When the reaction GaCl(g) → GaCl* (adsorption of a growth species) on clean GaP(110) surface (1.25 nm² cell) is calculated with rev-vdW-DF2//r2SCAN+rVV10 (remark: not checked against measurements), the adsorption energy, negative values indicate binding is -1.30 eV.

We ran rev-vdW-DF2 on B adsorbed on Si/Ti-terminated Ti5Si3(0001) (2.1 B atoms/nm², most stable site) (remark: this method missed its lab check on pure metals) and found that its adsorption energy for BH3(g) + * → B* + 3/2 H2(g) (negative if exothermic) is -0.41 eV.

When the reaction AlCH3(g) → AlCH3* (adsorption of a growth species) on clean InN(10-10) surface (1.61 nm² cell) is calculated with rev-vdW-DF2//r2SCAN+rVV10 (remark: not checked against measurements), the energy change on adsorption ΔE is -3.99 eV.

When the P adatom on the Si-terminated tetragonal WSi2(112) surface (1.2 P atoms/nm², most stable site) is calculated with rev-vdW-DF2 (remark: this method missed its lab check on pure metals), the adsorption energy for PH3(g) + * → P* + 3/2 H2(g) (negative if exothermic) is -1.10 eV.

We ran rev-vdW-DF2 on Cl adsorbed on W(110) (1.8 Cl atoms/nm², most stable site) (remark: this method missed its lab check on pure metals) and found that its adsorption energy of Cl referenced to gaseous HCl minus ½ H2, negative if exothermic is -1.98 eV.

We ran rev-vdW-DF2 on O adsorbed on Al-terminated NiAl(100) (1.5 O atoms/nm², most stable site) (remark: this method missed its lab check on pure metals; the clean slab may be magnetic) and found that its adsorption energy E_ad of oxygen with μ_O = E(H2O) − E(H2) (gas-phase molecules, E_ad < 0 exothermic) is -1.90 eV.

When atomic Cl on the Ni-terminated δ-Ni2Si(100) surface (axes b < a < c, 1.9 Cl atoms/nm², most stable site) is calculated with RPBE on rescaled rev-vdW-DF2 geometries (remark: the same calculation in rev-vdW-DF2 missed its lab check on pure metals; the clean slab may be magnetic), the adsorption energy of Cl referenced to gaseous HCl minus ½ H2, negative if exothermic is -0.82 eV.

We ran r2SCAN+rVV10 on rescaled rev-vdW-DF2 geometries on atomic O on the Rh(100) surface (1.7 O atoms/nm², most stable site) (remark: the same calculation in rev-vdW-DF2 missed its lab check on pure metals) and found that its adsorption energy E_ad of oxygen with μ_O = E(H2O) − E(H2) (gas-phase molecules, E_ad < 0 exothermic) is 0.14 eV.